First-principles data

| formula | space group | method | calculated largest energy gap near the Fermi level [eV] | calculated HOMO-LUMO gap [eV] |
|---|---|---|---|---|
| LiBeAs | P4/nmm, No. 129 | DFT-r2SCAN | 1.451 | 1.451 |